First-principles data

r2SCAN+D3(BJ) gives Ag substituting for Mg (next to 6 Mg and 8 Y) in Mg3Y4Ga in P4/mmm (1 in 12) a ΔE_sub of -0.19 eV.
DFT (r2SCAN) predicts that Mg substituting for Zn (next to 2 Pd and 10 Zn) in PdZn8 in I4/mmm (1 in 24) has a ΔE_sub of -0.12 eV.
hybrid DFT (HSE06) gives manganese at the hafnium position (Mn_Hf) in Hf₃VC₄ in #221 (1 out of 12) a ΔE_sub of 3.41 eV.
DFT-PBEsol gives platinum at the iridium position (PtIr) in Ca₂IrInN in #123 (1 out of 6) a ΔE_sub of 0.04 eV.